{"compound": "t-HfO₂ (101) slab in vacuum (P42/nmc, 6 cation layers)", "system": "indexed on a 3.6 × 3.6 × 5.2 Å cell, 1×2 cell, bare, doped with 2 Y for Hf and 1 O vacancy per 89 Å² cell, dopants in the middle layers", "method": "LDA on r2SCAN+rVV10 geometries", "remark": "not checked against measurements; the doped film is only metastable", "ΔE_sol (host + bixbyite Y₂O₃ → doped host + monoclinic HfO₂) [eV per Y]": -0.065, "magnitude of the doping-induced change in the vacuum-level step [eV]": 0.18}